We ran r²SCAN on the (001) surface of Ta₇Mo (No. 12) (terminated by half a plane of Mo, with Ta beneath) and found that its surface energy is 2.95 J/m2.

We ran r²SCAN on the (101) surface of La₆Sn₃O₂ (No. 139) (La-terminated, with O beneath) and found that its surface energy is 0.82 J/m2.

We ran r²SCAN on the (11-20) surface of SrGeWO6 (P312) (ending in half a plane of O over half a plane of O and O) and found that its surface energy is 0.97 J/m2.

We ran r²SCAN on the (101) surface of CaMoO₄ (No. 141) (Ca-terminated, with 2 O beneath) and found that its surface energy is 0.54 J/m2.

When the (100) surface of YB₆ (No. 221) (terminated by half a plane of Y, with B beneath) is calculated with r²SCAN, the surface energy is 2.11 J/m2.

When the (001) surface of La₄CoSnBi (No. 63) (terminated by half a plane of La, with La₂CoSnBi beneath) is calculated with r²SCAN, the surface energy is 0.79 J/m2.

We ran r2SCAN+rVV10 on the (10-10) surface of wurtzite AlSb (P63mc) (ending in AlSb over AlSb) and found that its surface energy is 0.67 J/m2.

We ran r2SCAN+U+rVV10 on the (111̄) surface of C₄H₈K₂N₄NiO₁₀ (No. 14) (terminated by O (out of CHON), with half a plane of C₂O₂, H₂O₂, KHO₂N, C, CHN (out of CHON) and KHO beneath) and found that its surface energy is 0.43 J/m2.

When the (101̄1) surface of NiAuBi₂ (No. 164) (terminated by half a plane of Ni, with Bi beneath) is calculated with r²SCAN, the surface energy is 0.68 J/m2.

We ran r²SCAN on the (101̄0) surface of Zr₅Sn₃S (No. 193) (Sn-terminated, with Zr beneath) and found that its surface energy is 1.67 J/m2.

When the (011) surface of Ba₂TiO₄ (No. 14) (O-terminated, with O and Ba beneath) is calculated with r²SCAN, the surface energy is 0.69 J/m2.

We ran r2SCAN+rVV10 on the (110) surface of Bi3GeS6 (Cmc21) (ending in S over Bi) and found that its surface energy is 0.21 J/m2.

When the (011) surface of CoNi2 (Immm) (ending in Ni over Co) is calculated with r²SCAN, the surface energy is 2.73 J/m2.

When the (311) surface of Ta₂O₅ (No. 12) (terminated by half a plane of O, with Ta, half a plane of O and O beneath) is calculated with r²SCAN, the surface energy is 0.82 J/m2.

We ran r²SCAN on the (101) surface of BaMg₂P₂ (No. 139) (P-terminated, with Mg beneath) and found that its surface energy is 0.80 J/m2.

When the (11-1) surface of Cu2O(SO4) (C2/m) (ending in half a plane of Cu over O, O, S and CuO2) is calculated with r²SCAN, the surface energy is 0.53 J/m2.